{"compound": "Eu₃Pt₇B₂", "space_group": "R3̄m", "method": "r2SCAN+U", "spin-wave stiffness coefficient [meV Å²]": 30, "exchange constant A [pJ/m]": 1.2}
{"compound": "W₂Cr₃Mn", "space_group": "R3̄m", "method": "r2SCAN + SOC", "orbital contribution to the Cr magnetic moment with spins oriented along the a axis [μ_B]": -0.006}
{"compound": "CuGa2AsTe2", "space_group": "I-4m2", "system": "O on As's site", "method": "HSE06 hybrid DFT", "(+/-) CTL above the VBM [eV]": 0.27, "(+/-) CTL below the CBM [eV]": 0.67}
{"compound": "Na₂Au₂UTe₄", "space_group": "C2/m", "method": "r2SCAN+rVV10", "average Na Bader charge [e]": 0.86, "average Au Bader charge [e]": -0.34, "average U Bader charge [e]": 1.75, "average Te Bader charge [e]": -0.70}
{"compound": "ZnIrF₆", "space_group": "R3̄", "method": "r2SCAN shifted to the HSE06 gap", "photon energy hν at the 10 per micron onset of direct absorption [eV]": 4.99}
{"compound": "Bi₃CuO₆", "space_group": "P2/m", "method": "GW (G0W0 from r2SCAN)", "theoretical band gap [eV]": 1.34}
{"compound": "MnFePtGa", "space_group": "Imm2", "method": "r2SCAN + SOC", "orbital magnetic moment of gallium with spins along the b axis [μ_B]": 0.004}
{"compound": "Zr3FeRh2", "space_group": "P4/mmm", "method": "r2SCAN + SOC", "magnetocrystalline anisotropy K [MJ/m³]": -0.0050, "MCA energy [meV per magnetic atom]": -0.0033}
{"compound": "AgPtO₃", "space_group": "Fd3̄m", "method": "r2SCAN meta-GGA", "universal anisotropy": 0.30}
{"compound": "KPuCl₆", "space_group": "C2/m", "method": "r2SCAN+rVV10", "band center ε_3p − E_VBM of occupied Cl states [eV]": -1.58}
{"compound": "La₃IrPd", "space_group": "P1̄", "method": "r2SCAN meta-GGA", "electric field gradient V_zz at Ir [×10²¹ V/m²]": -39.2, "quadrupole asymmetry parameter for iridium": 0.55, "Ir NQCC (absolute value) [MHz]": 772, "highest nuclear quadrupole resonance frequency of iridium [MHz]": 405}
{"compound": "RbCu₂HgCl₆", "space_group": "P1̄", "method": "r2SCAN+U+rVV10", "electric field gradient V_zz at Hg [×10²¹ V/m²]": -57.3, "quadrupole asymmetry parameter for mercury": 0.09}